Simulation summary

Crystal; Symmetry; System; Theory; Remark; Electronic density of states near the Fermi level (within about 0.4 eV) [states/eV per atom]
CoNiSi4 (cobalt nickel silicide); No. 166; gallium on the silicon site (10-fold site), 1 in every 16 substituted; DFT (PBE); -; 0.219
InGa2P2Sb; No. 156; -; TPSS; doubtful; 0.141
HfMoN2 (hafnium molybdenum nitride); No. 187; -; revPBE; -; 0.567
TaN (tantalum nitride); No. 187; niobium on the tantalum site, doped at 1 in 18, biaxially strained by -2.4% in the (0001) plane; DFT (PBEsol); -; 0.052
ordered Hf0.5Zr0.5CoNiSi2; No. 12; -; r2SCAN meta-GGA; -; 0.615
PdNiGeSi; Pmm2; -; MS2; -; 0.276
MoTaS2Se2; No. 156; arsenic on the sulfur site (next to 3 Ta), 1 in every 8 substituted; rev-vdW-DF2; -; 0.379
Fe7Ru; P-6m2; Mo substituting for Fe (site 3 of 3), 1 in 21; TPSS; doubtful; 1.236
intermetallic Ti3Cu2Al2; No. 107; -; WC; -; 0.706
CoPt2NiSi4 (cobalt platinum nickel silicide); No. 6; neutral antisite cobalt on the platinum sublattice (next to 2 Co, 2 Pt and 6 Si), supercell of 32 atoms; AM05; -; 0.284
Nb2O3Se; No. 156; -3% biaxial strain in the (0001) plane, indexed on the ordered cell; r2SCAN meta-GGA; doubtful; 0.759
Zr2Ta5C7 (zirconium tantalum carbide); No. 12; neutral antisite zirconium on the tantalum sublattice (site 3 of 3), supercell of 28 atoms; DFT (PBE); -; 0.283
alpha-SnO; No. 129; -; r2SCAN meta-GGA; -; 0.035
Ti4C3N; No. 221; sulfur on the nitrogen site, 1 in every 4 substituted; DFT (PBEsol); -; 0.270
AgTe3 (silver telluride); No. 229; -; DFT (PBEsol); doubtful; 0.427
PbCdHgSn2S5; No. 107; -; DFT (PBEsol); -; 0.144
HfTi2TaSi8 (hafnium titanium tantalum silicide); No. 6; lead on the titanium site (site 2 of 2), 1 in every 4 substituted; optB88-vdW; -; 0.342
InBP2; No. 156; zinc on the indium site, 1 in every 9 substituted; DFT-LDA; doubtful: the average over energy may be far from the value at the Fermi level itself, and can even change the other way; 0.128
hexagonal Ag2O; P-3m1; -; r2SCAN meta-GGA; -; 0.482
Nb3CN2; No. 38; neutral antisite nitrogen on the carbon sublattice, supercell of 30 atoms; DFT (PBE); -; 0.374
InSbTe3; No. 160; bromine on the tellurium site (next to 3 Sb), 16.7% Br substitution; PBE+D3(BJ); -; 0.314
tetragonal WSi2; I4/mmm; under -3.6% of biaxial strain in the (001) plane; DFT (PBEsol); -; 0.158
Ni3Pb2Se2 shandite; -; -; MS2; doubtful; 0.482
Zr3CN; No. 161; -; AM05; -; 0.610